Calculated properties

Crystal; Symmetry; System; Method; Remark; Electron effective mass [m₀]
monoclinic Al1 Ga3 Hg2 Se4 Te4; C2; -; GAM; -; 0.13
orthorhombic dicalcium manganate (Ca2MnO4); Pbam; -; r²SCAN; -; 1.28
orthorhombic As1 Na4 P1 Rb2; Pmm2; -; r²SCAN; -; 0.13
tetragonal Cd1 Ge1 Na2 O4; I-4; -; r²SCAN; -; 0.37
monoclinic Be2 S1 Se4 Zn3; Cm; -; WC; -; 0.16
LaYCu2Hf4N8; Amm2; -; r²SCAN; -; 0.60
trigonal Ni1 O8 Pt3; P-3m1; -; rev-vdW-DF2; -; 1.83
orthorhombic Cd4 Hg1 S1 Se4; Imm2; -; HISS; -; 0.12
anti-K2NiF4-type Ca4As2O; -; -; GGA-PBEsol; -; 0.26
Al3GaSb2As2; Amm2; -; GGA-PBEsol; -; 0.08
orthorhombic Ba1 F8 Mo2; Immm; -; GGA-PBEsol; "not the ground state; doubtful"; 2.75
monoclinic gold monoiodide (AuI); C2/m; 2D form, 1L; MS0; -; 1.12
Hf3PtS8; P2/m; sheet, 2 layers; optB88-vdW; -; 0.56
orthorhombic Ag2 Si1 Te3; Cmc2_1; -; mTASK; -; 0.20
tetragonal Ag1 Be1 Cl4 Cu1; I-4; -; M06-SX; -; 0.38
triclinic Ag3 Cd2 Cu1 Ge2 S2 Te6; P1; -; r²SCAN; doubtful: the gap is so narrow that the bands may be inverted; 0.07
orthorhombic bismuth orthoniobate (BiNbO4); Cmc2_1; -; DFT-LDA; -; 0.82
Ag3SbO4; P4122; -; r²SCAN; doubtful: the gap is so narrow that the bands may be inverted; 0.39
orthorhombic N2 O1 Ti2; Cmc2_1; -; DFT-LDA; -; 0.92
trigonal Hg1 Mg2 Se2 Te1; P3m1; -; GGA-PBEsol; -; 0.07
cubic Br6 Cs2 K1 Mo1; Fm-3m; -; GGA-PBEsol; doubtful; 1.53
monoclinic Hf1 Pt2 S2 Se4; C2/m; 2D form, 1L; GLLB-SC; -; 0.66
rhombohedral Bi2 Mg1 Te4; R-3m; 2D form, layer count 2; HISS; doubtful; 0.12
K2IBr3; C2/m; -; HSE; -; 0.80